DFT-HSE06 predicts that BaSr$_3$S$_4$ (Cmmm) has a theoretical largest eigenvalue gap in the neighborhood of the Fermi level of 3.314 eV and a theoretical HOMO-LUMO energy gap ΔE$_{HL}$ of 3.314 eV. MACE-MPA-0 (machine-learned potential) predicts that Mg$_2$ScZn (P4mm) has a ΔH$_f$ of -0.14 eV atom⁻¹. DFT (LDA) gives the (110) surface of MnCu2In (Fm-3m) (8.6 Å film) (remark: doubtful) a spin polarisation in the vicinity of the Fermi level of -26.25 %. DFT-PBEsol gives the (100) surface of SrAu$_5$Ga (I-4m2) (10.7 Å film) an E$_{vac}$ − E$_F$ of 4.67 eV.